Computed values

Crystal; Symmetry; Case; Method; Remark; Result
L12 MnPt₃; -; (111) biaxial strain, ε_∥ = +2%, ε_⊥ = 0; DFT-r2SCAN; without LO-TO splitting; maximum zone-center phonon frequency (no LO-TO splitting) 193 cm⁻¹
SrPt₂GeAl; I4̄m2, #119; -; MACE-MPA-0 (machine-learned potential); -; ΔE_f -0.9 eV atom⁻¹
Sn₅Ge₂Si₃; R3m, #160; -; PET-MAD-S 1.6 (machine-learned potential); -; ΔE_f 0.2 eV atom⁻¹
Hf₃Au₂; I4/mmm, #139; -; mBEEF; -; calculated E_gap 0.0 eV
Pt₂Rh; P3̄m1, #164; -; DFT-HSE06; -; mean atomic volume 15 A^3/atom
two-layer pseudowollastonite (CaSiO3); C2/c; +2.4% uniaxial strain along [001]; M06-SX; -; calculated E_gap 6.7 eV
Ni₂Al; P6̄2m, #189; -; AM05; doubtful: it includes the strain energy of another functional's geometry; ΔE_f -0.4 eV atom⁻¹
SbGaF₆; R3̄, #148; -; EV93; -; calculated E_gap 4.2 eV